First-principles data

DFT (LDA) predicts that the (100) surface of Pb5S4Se (space group I4/mmm) (4.2 Å film) has a γ_surf of 0.35 J m-2. PET-OMat-S (machine-learned potential) gives the (110) surface of CaGa2C2 (space group P2/m) (5.1 Å film) a γ_surf of 0.23 J m-2. PET-OMat-S (machine-learned potential) predicts that a (110)-oriented α-Bi2Pd surface (space group C2/m) (8.2 Å thick) has a γ_surf of 0.58 J m-2. In experiments on Ag (Fm-3m), the mean surface energy is 1.14 J/m². DFT (r2SCAN) predicts that the (0001) surface of hcp Ag (space group P63/mmc) (7.1 Å film) has a γ_surf of 0.94 J m-2. PET-OMAD-S (machine-learned potential) predicts that a (11-20)-oriented ordered Sc0.5Al0.5N surface (space group P3m1) (6.7 Å thick) has a γ_surf of 1.54 J m-2. PET-OMat-S (machine-learned potential) predicts that a (100)-oriented Zr3Si2 surface (space group P4/mbm) (10.7 Å thick) has a γ_surf of 2.08 J m-2. DFT-PBEsol gives a (10-10)-oriented anti-CdI2-type Ti2O surface (space group P-3m1) (10.2 Å thick) a γ_surf of 2.88 J m-2. PET-MAD-S 1.6 (machine-learned potential) predicts that the (0001) surface of W2Mo5 (space group R-3m) (19.0 Å film) has a γ_surf of 3.33 J m-2. DFT-PBE gives a (111)-oriented LuIn3 surface (space group Pm-3m) (10.3 Å thick) (remark: doubtful: it includes the strain energy of another functional's geometry) a γ_surf of 0.55 J m-2. DFT-PBEsol gives a (100) slab of güggenite (MgCu2O3) (8.1 Å thick) (remark: doubtful: it includes the strain energy of another functional's geometry) a γ_surf of 1.13 J m-2. DFT (r2SCAN) predicts that a (001)-oriented pyrite-type CuSe2 surface (6.0 Å thick) (remark: doubtful: it includes the strain energy of another functional's geometry) has a γ_surf of 0.17 J m-2. PW91 predicts that a (100)-oriented SrHBr surface (space group P4/nmm) (12.5 Å thick) (remark: doubtful: it includes the strain energy of another functional's geometry) has a γ_surf of 0.42 J m-2. DFT-PBEsol gives the (11-20) surface of Ga2NAs (space group R3m) (3.6 Å film) a γ_surf of 0.25 J m-2. AM05 gives the (100) surface of In5Sb4Bi (space group Imm2) (9.3 Å film) (remark: doubtful: it includes the strain energy of another functional's geometry) a γ_surf of 0.38 J m-2. In the lab, the (110) surface of InP (F-43m) shows a surface energy of 0.86 J/m² ((110) face, fracture surface energy). PBEsol+D3(BJ) gives the (110) surface of zinc-blende InP (space group F-43m) (4.2 Å film) (remark: doubtful: it includes the strain energy of another functional's geometry) a γ_surf of 0.77 J m-2. PET-OMat-S (machine-learned potential) predicts that a (010)-oriented ScCoSi surface (space group Pnma) (7.9 Å thick) has a γ_surf of 1.91 J m-2. DFT-PBE predicts that the (010) surface of Hf2ZrMoC4 (space group C2/m) (6.5 Å film) has a γ_surf of 2.93 J m-2. DFT-PBE gives the (001) surface of beta-FeB (space group Pnma) (6.0 Å film) a γ_surf of 2.70 J m-2. PBE+D4 predicts that a (11-20)-oriented LiAlS2 surface (space group R3m) (7.6 Å thick) (remark: doubtful: it includes the strain energy of another functional's geometry) has a γ_surf of 0.47 J m-2. PET-MAD-S 1.6 (machine-learned potential) predicts that the (010) surface of Ti2HfCN2 (space group Imm2) (6.5 Å film) has a γ_surf of 1.68 J m-2. DFT-PBE predicts that a (110)-oriented RuCoAl2 surface (space group P4/mmm) (4.1 Å thick) (remark: doubtful: it includes the strain energy of another functional's geometry) has a γ_surf of 2.28 J m-2. DFT-PBE predicts that a (110)-oriented ordered Zr0.5Ti0.5O2 surface (space group Pmc21) (10.8 Å thick) has a γ_surf of 0.39 J m-2. DFT-PBEsol gives a (001)-oriented rutile GeO2 surface (7.2 Å thick) a γ_surf of 2.38 J m-2. PET-OMat-S (machine-learned potential) predicts that the (110) surface of chalcopyrite CdGeP2 (space group I-42d) (6.1 Å film) has a γ_surf of 0.61 J m-2.